Q: What does LAK on r2SCAN geometries give for an O atom (neighbours In at 2.02 Å (which has 4 O), In at 2.10 Å (6 O), In at 2.24 Å (4 O); 3.09 Å from the defect) at an O vacancy holding one H (charge 0; as H on metal; the missing O was bonded to 1 In, 1 Ga and 1 Zn; nearest metals Ga at 1.6 Å, In at 1.8 Å, Ga at 2.6 Å, Ga at 3.5 Å and Ga at 3.6 Å) in InGaZnO4 in the amorphous phase (remark: a learned potential made the glass; the structure isn't a minimum in HSE06; this form is never the stable one in HSE06)?
A: The net s spin on the atom (in its PAW sphere) is 0.007 electrons and the net p spin on the atom (in its PAW sphere) is 0.059 electrons.